Calculated properties

| formula | case | theory | remark | activation energy in the easiest direction minus the bulk's [eV] | activation energy in the easiest direction minus the bulk's, plus the segregation energy [eV] |
|---|---|---|---|---|---|
| Ti diffusion along the fcc-Rh (001) Σ5 twist grain boundary | - | PBEsol | the same calculation in r2SCAN missed its lab check; may depend on the cell's width | -2.03 | -2.18 |
| lateral P transport along the coincidence interface of the (111) face of Cu with the Si-terminated (111) face of 3C-SiC | matched at 13:9 surface cells, rotated by 13.9°, SiC strained by -1.4% and -1.4% | r²SCAN | this method missed its lab check; an idealized interface; may depend on the cell's width | 0.75 | -0.19 |